Task: estimate the HSE result for an oxygen–silicon divacancy (Vac_O–Vac_Si) in tetragonal zirconium orthosilicate (ZrSiO4) (No. 141) (charge -1, spin 1/2, about C1 symmetry, nucleus: Zr with 8 O at 1.92 to 2.38 Å, 4.51 Å from the atom with the most spin) (remark: this charge is never the stable one; the isotropic part lacks core polarization).
Answer: anisotropic component (A∥ − A_iso)/2 of the ⁹¹Zr hyperfine tensor -0.69 MHz

Q: What does DD-PBE0 on HSE06 geometries give for the chlorine–scandium complex (Cl_O–Sc_Zr) in baddeleyite (zirconium dioxide) (charge +1, spin 1/2, on the O site with 3 Zr at a mean 2.09 Å, about C1 symmetry, nucleus: Zr with 7 O at 2.04 to 2.27 Å, 2.18 Å from the atom with the most spin) (remark: this charge is never the stable one; the isotropic part lacks core polarization)?
A: The anisotropic component (A∥ − A_iso)/2 of the ⁹¹Zr hyperfine tensor is 0.52 MHz.

Task: estimate the HSE result for the strontium–titanium complex (Sr_Hf–Ti_Hf) in HZO (HfZrO4) (No. 7) (polar orthorhombic phase, Hf and Zr in alternate (001) planes, charge -1, spin 1/2, about C1 symmetry, nucleus: Zr with 7 O at 2.02 to 2.30 Å, 3.97 Å from the atom with the most spin) (remark: this charge is never the stable one; the isotropic part lacks core polarization).
Answer: anisotropic component (A∥ − A_iso)/2 of the ⁹¹Zr hyperfine tensor -5.29 MHz